DFT results

r²SCAN gives the neutral He interstitial (He_i) in orthorhombic TiTaW14 (Cmmm) (32-atom cell) a max. displacement of host atoms of 0.171 Å.
r²SCAN+D3(BJ) gives neutral interstitial Sb (Sb_i) in trigonal YSb4Te7 (P-3m1) (36-atom cell) a max. displacement of host atoms of 1.680 Å.
r²SCAN predicts that a neutral H interstitial in Al2PAs (P1) (32-atom cell) has a max. displacement of host atoms of 0.548 Å.
r²SCAN gives a neutral O interstitial in SrRu2SiP (I4mm) (25-atom cell) a max. displacement of host atoms of 0.222 Å.
r²SCAN predicts that a neutral Te vacancy (VTe) (site 2 of 6) in monoclinic CdHg5Te6 (Pm) (24-atom cell) has a max. displacement of host atoms of 3.449 Å.
r²SCAN gives the neutral O interstitial (O_i) in monoclinic In4Al3Sb7 (Cm) (42-atom cell) a max. displacement of host atoms of 1.069 Å.
r²SCAN gives the neutral B interstitial (B_i) in trigonal Ba3Ti2InO9 (P-3m1) (30-atom cell) a max. displacement of host atoms of 0.832 Å.
r²SCAN predicts that a neutral Al interstitial in BaCu2Al3 (P6/mmm) (36-atom cell) (remark: doubtful: a label or description may not fit the structure that was computed) has a max. displacement of host atoms of 2.263 Å.
r²SCAN predicts that neutral interstitial K (K_i) in monoclinic KLaGeSe4 (P21) (28-atom cell) has a max. displacement of host atoms of 0.819 Å.
r²SCAN predicts that a neutral Sc-on-Ru antisite in Sc3Ru2Ni (P4/mmm) (24-atom cell) has a max. displacement of host atoms of 0.123 Å.
r²SCAN gives a neutral Cl-on-S antisite in Ba3InS4Cl (I4/mcm) (36-atom cell) a max. displacement of host atoms of 0.265 Å.
r²SCAN gives the neutral H interstitial (H_i) in monoclinic NbWMo2C2 (P21) (24-atom cell) a max. displacement of host atoms of 0.053 Å.